| compound | symmetry | system | functional | remark | result |
|---|---|---|---|---|---|
| HCHO adsorbed at Ir(111) with 2.5 nm⁻² of pre-adsorbed Me-amd | - | 1.61 nm² cell, Me-amd: N,N'-dimethylacetamidinate | optB88-vdW//rev-vdW-DF2 | the same calculation in rev-vdW-DF2 missed its lab check on clean surfaces | adsorption energy (negative if bound) -1.12 eV |
| Y2Si2O7 with an amorphous structure | - | one Ar atom, at one cell's bottleneck, in a ring of 2 Y, 3 Si and 5 O atoms, centred 1.6 Å from the nearest atom of the undisturbed glass, closest contact Ar to O 2.55 Å, at the transition state | r2SCAN+rVV10 | a learned potential made the glass; bonds of the glass change; a lower path may be missing | Bader charge of Ar -0.04 e; largest displacement of an atom of the glass 1.29 Å; strain energy of the glass 1.37 eV; strain energy that stays once the gas is removed 0.38 eV |
| (CH3)2NNH2 adsorbed on Mo(110) with a precoverage of 4.5 N(CH3)2 nm⁻² | - | slab area 1.12 × 10⁻¹⁴ cm² per cell | rev-vdW-DF2 | this method missed its lab check on clean surfaces; the layer rearranges into a higher form than its reference, and a lower one may exist | adsorption energy (negative if bound) -0.45 eV; change in adsorption energy from the clean surface (positive if weaker) 1.33 eV |
| F-terminated α-cristobalite SiO2(101) (4.9 F/nm²) | - | surface O atom (bonded to 2 Si, and to Zr of the adsorbate; 1.3 Å below the adsorbate-free surface's top heavy atom) beside reacted Zr(NMe2)4 (split into C6H18FN3Zr (with F from the slab, on O and Si) and C2H6N (on Si)), adsorbed at a surface density of 0.61 × 10¹⁴ per cm² | r2SCAN on r2SCAN+rVV10 geometries | other products may be lower | Bader charge of O (ground state) -1.61 e; Bader charge of O (with the core hole, counting its charge) -0.92 e |
| clean wurtzite ZnO(10-10) | - | C atom (in C5HF6O2; bonded to O and 2 C; one of 2 alike) of reacted hexafluoroacetylacetone (enol) (split into C5HF6O2 (on Zn) and H (on O)), adsorbed at a surface density of 0.75 × 10¹⁴ per cm² | r2SCAN on r2SCAN+rVV10 geometries | other products may be lower | Bader charge of C (ground state) 0.76 e |
| corundum (Al2O3) | - | O_i–La_Al pair, charge -1, spin 1/2, about C1 symmetry, nucleus: Al with 7 O at 1.84 to 2.12 Å, 1.85 Å from the atom with the most spin | DD-PBE0 on HSE06 geometries | this charge is never the stable one | quadrupole coupling eQVzz/h of ²⁷Al 3.25 MHz; net spin on the atom (in its Voronoi cell) -0.008 electrons |
| clean β-Ga2O3(010) | - | ordered monolayer of C6H6O (R-OH → RO* + H*, R = phenyl, H* on a surface anion) | BEEF-vdW on rev-vdW-DF2 geometries | not checked against measurements; the uncoated surface has a lower, rebuilt form; a small difference, which magnifies errors | reaction energy per added molecule (on going from 2.91 to 4.37 per nm², negative if favourable) -1.4 eV |
| near-interface H interstitial in the o-Hf0.5Zr0.5O2(100)/a-Al2O3 stack | - | depth of 5.4 Å in amorphous Al2O3 from interface 2, 1 O neighbor(s) in charge state +1, 2 Al neighbor(s) in charge state -1 | HSE06 | one site in one model; one charge is only metastable; this method missed its lab check; includes rebonding | vertical level above valence band of orthorhombic Hf0.5Zr0.5O2 (charge 0 to +1) 0.13 eV; relaxation energy after the vertical transition (charge 0 to +1) 5.49 eV; mass-weighted displacement ΔQ between the charge states (+1/0) 7.1 amu^½ Å |
| Ti-doped polar orthorhombic Hf0.75Zr0.25O2 (Pca2₁) with Ti on 3.12% of cation sites | - | stress-free, Hf23Zr8TiO64 SQS supercell, one configuration | r²SCAN | not checked against measurements | lattice constant a 5.254 Å; lattice constant b 5.031 Å; lattice constant c 5.062 Å |
| amorphous InGaZnO4 capped with amorphous SiO2 (model no. 2) | - | added F atom (bonded to 2 Zn at 2.07 to 2.13 Å with an angle of 142°; 4.1 Å into the amorphous InGaZnO4 from the interface) at C on O's site with added F (charge +5; 4.4 Å into the amorphous InGaZnO4 from the interface) in a stack | PBEsol ΔSCF on HSE06 geometries | atoms' shifts narrowly missed their lab check; one small model of the interface; includes a wider rearrangement of the stack; an unsure alignment; atoms move off their sites | core-level F 1s binding energy (from the valence band maximum of amorphous InGaZnO4, calibrated to one measured line) 683.37 eV |
| 4H-SiC | P63mc | C on Si's site next to Ga on Si's site, in its lowest form at each charge | r²SCAN | its two charges lie on unlike sites or axes; not checked against measurements | transition level above valence band (0/-1) 0.30 eV; pressure coefficient of the transition level's height above the valence band (0/-1) 2 meV/GPa; pressure coefficient of the transition level's depth below the conduction band (0/-1) 1 meV/GPa |
| interfacial N dangling bond backed by three Ga, with F added, in Al2SiO5/GaN(0001) | - | distance from interface 2 1.2 Å, within GaN, (000-1) N-face in contact with Al2SiO5 | HSE06 | one site in one model | net spin moment (charge state 0) 0.00 μB; length of the F atom's shortest bond, to N (charge state 0) 1.445 Å; intrinsic atomic orbital (IAO) charge of the F atom (charge state 0) -0.21 e |
| non-crystalline In–Ga–Zn oxide with [In]:[Ga]:[Zn] = 1:4:1 | - | Ga atom (bonded to 4 O; 3.52 Å from the defect) at an O vacancy (charge 0; the missing O was bonded to 3 Ga; nearest metals Ga at 1.2 Å, Ga at 1.7 Å, Ga at 3.0 Å, Zn at 3.1 Å and Ga at 3.5 Å) | r²SCAN | not checked against measurements; a learned potential made the glass; with the core hole its sign may differ | initial-state Ga 1s binding-energy shift (relative to its element's mean in the defect-free film) 0.00 eV; initial-state Ga 1s binding-energy shift (relative to the same atom without the defect) 0.07 eV |
| polar o-phase (Pca21) HfO2 (101) film with 8 layers of metal ions and vacuum on both sides | - | polarization along c, HF adsorbed on both sides, 1 per side per 36 Å² surface cell | LDA on r2SCAN+rVV10 geometries | not checked against measurements; includes the effect of the field from its faces' net charge; the bare film is only metastable; it may have no barrier to the lower form; only metastable | energy change from the bare film (per HF taken up, negative if favorable) -3.089 eV |
| intermediate in the aqueous cleavage of the Al-N bond of Al(OH)2(H2O)-NHAl(OH)2(H2O) (a cluster model of AlN) by H2O2 (keeping its O-O bond) | - | 3 further explicit waters, etchant at 1 mol/L, a path on which the metal first binds the new group; at this point: with the bond whole and a new group other than water on the metal | ωB97M-V/SMD//B3LYP-D4 | - | Al-N Wiberg bond order (bond to the leaving group) 0.45; intrinsic atomic orbital charge on the central Al 1.48 e; intrinsic atomic orbital charge on the leaving N -1.05 e |
| ferroelectric LiTaO3 | R3c | Ni on Li's site | r2SCAN with HSE06 band edges | less sure for a partly filled d or f shell; a charge may not be stable; the host's gap is unsure; this method missed its lab check | transition level above valence band (+3/+2) 1.64 eV; transition level below conduction band (+3/+2) 3.80 eV; transition level above valence band (+2/+1) 1.66 eV; transition level below conduction band (+2/+1) 3.78 eV |
| product complex (PC) for the abstraction Ga(C2H5)3(g) + NH2(g) → Ga(C2H4)(C2H5)2(g) + NH3(g) | - | doublet spin state | PW6B95-D3(BJ)//ωB97X-D3(BJ) | not checked against measurements | enthalpy at 298 K relative to the separated reactants -125.5 kJ/mol |
| S on Si's site near the interface of SiO2 on Si(001) (model 3) | - | in the silicon, 3.7 Å away from interface 1 | TASK | one site in one model; shallow levels aren't counted | stable charge with the Fermi level at the VBM of Si 1 e; stable charge with the Fermi level at the CBM of Si 0.00 e |
| Si-N bond breaking in silicon nitride (modeled by the cluster Si(OH)3-NHSi(OH)3) by an aqueous F⁻/NH4⁺ etchant | - | 1 M pre-complexed etchant, +3 explicit H2O, associative route | ωB97M-V/C-PCM//B3LYP-D4 | this method missed its lab check; the change with temperature is unreliable; ωB97M-V's Si-N barriers are far below those from measured etch rates | log10 of the Eyring rate per bond in s⁻¹ (80 °C, 1 mol/L of preassociated etchant) 6.7 |
| amorphous SiO2 (densified) containing one interstitial Co atom | - | q = +1 e, averaged over the simulation cells | HSE06 on r2SCAN geometries | not checked against measurements; the glass is a bond-switching model | barrier to migrate 10 Å from its lowest site 0.66 eV |
| protonolysis reaction SiF(OCH3)3(g) + HF(g) → SiF2(OCH3)2(g) + CH3OH(g) | - | - | CCSD(T)//ωB97X-D3(BJ) | the same calculation in ωB97M-V missed its lab check on activation energies | activation enthalpy at 298 K (from separated reactants, singlet path) 55.2 kJ/mol |
| La substituting for Hf at the 180° domain wall on (010) in ferroelectric orthorhombic (Pca2_1) HfO2 | - | tetragonal pattern maintained, polar layers aligned, +1% biaxial strain orthogonal to the polar axis, defect charge q = -1, located at (0, 0, 0) of the non-polar parent cell, one defect per 53 Å² of wall | PBEsol on r2SCAN+rVV10 geometries | not checked against measurements; uncorrected for its images' field, which can attract the wall | binding energy to the wall (positive if they attract) 0.221 eV; size of its energy difference between the two domains 0.000 eV |
| gaseous MoCl5(NiPr2)⁺ | - | doublet, rearranged, cation of: pentachloro(diisopropylamido)molybdenum | ωB97X-D3(BJ) | the ion is at best metastable | Hirshfeld charge on the Mo atom 0.67 e; least positive Hirshfeld charge on one Cl atom -0.12 e; most positive Hirshfeld charge on one Cl atom 0.21 e; Hirshfeld spin population on the Mo atom 0.76; lowest Hirshfeld spin population on one Cl atom -0.01; highest Hirshfeld spin population on one Cl atom 0.10 |
| an extra Ar atom in amorphous Ta36Si14N50 | - | in one cell, at the highest saddle of the easiest endless path, with nearby atoms N 2.44, N 2.45, Ta 2.48, Ta 2.55, Si 2.59, N 2.63, Si 2.67, N 2.74, N 2.76, Ta 2.95, Ta 3.01 Å away, without zero-point energy | RPBE on rescaled r2SCAN geometries | not checked against measurements; one hop may have a higher saddle; for H in metallic glasses such barriers are mostly above the measured ones; a learned potential made the glass | activation energy of permeation (per atom, from Ar gas) 7.94 eV; activation energy of diffusion 4.31 eV |
| a 6-atom Fe cluster on TiN(111), with a full layer of O in the places of the next N | - | lowest form found, unreacted with the surface | r2SCAN+rVV10 | this method missed its lab check; rests on an intact structure that is metastable against reacting with the surface; an idealized termination | energy to split into adsorbed clusters of 3 and 3 atoms 2.04 eV |
| zinc-blende GaSb | #216 | K_i center | HSE06 | a lower state may be missing; this method missed its lab check | highest stable charge 1 e; lowest stable charge 0.00 e |
| bare Ru(0001) | - | band of the W-Cl stretch of Cl bonded to W (one mode per cell) at the reacting site before the step WCl4* → WCl3* + Cl* (earlier: WCl5 dissociates at its bond to Cl), 1.0 nm² cell | r2SCAN+rVV10 | not checked against measurements; other bonds also changed, which the equation doesn't show | infrared intensity (per cell, field normal to the surface) 28 km/mol |
| ordered Hf0.5Zr0.5O2 | #7 | Al_Zr–Al_Hf pair, polar orthorhombic phase, Hf and Zr in alternate (001) planes, charge -1, spin 1/2, about C1 symmetry, nucleus: Zr with 7 O at 2.01 to 2.40 Å, 2.4 Å from the atom with the most spin | r2SCAN on HSE06 geometries | this charge is never the stable one; the isotropic part is numerically unsure by about 3 MHz; the isotropic part lacks core polarization; in a test radical the isotropic part was over 25% off the all-electron value | isotropic ⁹¹Zr hyperfine coupling a 4.97 MHz |
| Co | #194 | P_i center, ferromagnetic phase, P at its ground-state site, 8 Co in its first shell | RPBE | - | shortest P-Co distance 2.03 Å; distance of P from the nearest ideal Co site 1.42 Å |
| amorphous In-Ga-O with In:Ga = 3:1 | - | In atom (neighbours O at 2.11, 2.16, 2.16, 2.20, 2.20 and 2.24 Å; nearest metal In at 3.17 Å; 2.71 Å from the defect) at interstitial H (charge +1; as a hydroxyl; nearest metals In at 2.5 Å, In at 2.7 Å, In at 2.9 Å, In at 3.0 Å and In at 3.1 Å) | LAK ΔSCF on r2SCAN geometries | not checked against measurements; a learned potential made the glass; without the cell's charged background, about 0.2 eV higher per unit of positive charge | core-level In 3d binding-energy shift (relative to its element's mean in the defect-free film) 0.38 eV |
| an extra Ni atom in amorphous AlN | - | mean over cells' lowest sites | r²SCAN | not checked against measurements; a learned potential made the glass; charge or spin leaves the guest in some cells; inside a band | transition level above valence band (+3/+2) -0.52 eV |
| Si2CN4 | #41 | Zr_C center | DD-RSH-CAM | less sure for a partly filled d or f shell | transition level above valence band (+1/0) 2.61 eV; transition level below conduction band (+1/0) 4.85 eV |